Calculated properties

Formula, Space group, Method, Energy of formation [eV/atom]
Ta3B4, Immm, r2SCAN-L, -0.74
AuKTe2, P4/mbm, r²SCAN, -0.62
ordered MoS0.25Te1.75, P3m1, rVV10, -0.25
ordered AgI0.75Cl0.25, Pm-3m, r²SCAN, -0.42
LaN6Y5, C2/m, GGA-PBEsol, -1.74
SrCuYS3, Cmcm, GGA-PBEsol, -1.77
CdHgZnSe3, P3m1, r²SCAN, -0.59
Hg4MgSeTe4, R3m, N12, -0.24
InLa2NaTe4, P2/m, GGA-PBEsol, -1.18
β-C2CuRb, -, RPA@r2SCAN, 0.20
AuLuSTe, R-3m, vdW-DF-C09, -0.99
ScGaAlN3, P3m1, PET-MAD-S 1.6 (machine-learned potential), -1.26